{"compound": "orthorhombic Ca2Pd2Zn", "space_group": "Immm", "method": "phonons alone in r2SCAN, at 300 K", "mean free path of electrons at 300 K in r2SCAN [nm]": 16.0}
{"compound": "orthorhombic Ho2Ni2AlB6", "space_group": "Cmmm", "method": "phonons alone in r2SCAN, at 300 K", "mean free path of electrons at 300 K in r2SCAN [nm]": 8.0}
{"compound": "hexagonal LaNi2Al3", "space_group": "P6/mmm", "method": "phonons alone in r2SCAN, at 300 K", "mean free path of electrons at 300 K in r2SCAN [nm]": 5.4}
{"compound": "tetragonal ScSbTe", "space_group": "P4/nmm", "method": "phonons alone in r2SCAN, at 300 K", "mean free path of electrons at 300 K in r2SCAN [nm]": 14.9}
{"compound": "AcPdGe2Si", "space_group": "I4mm", "method": "phonons alone in r2SCAN, at 300 K", "mean free path of electrons at 300 K in r2SCAN [nm]": 12.2}
{"compound": "orthorhombic CaSiH", "space_group": "Cmcm", "method": "phonons alone in r2SCAN, at 300 K", "mean free path of electrons at 300 K in r2SCAN [nm]": 7.1}
{"compound": "tetragonal Zr2SiSb3", "space_group": "P-4m2", "method": "phonons alone in r2SCAN, at 300 K", "mean free path of electrons at 300 K in r2SCAN [nm]": 9.9}
{"compound": "cubic NaAg2", "space_group": "Fd-3m", "method": "phonons alone in r2SCAN, at 300 K", "mean free path of electrons at 300 K in r2SCAN [nm]": 23.4}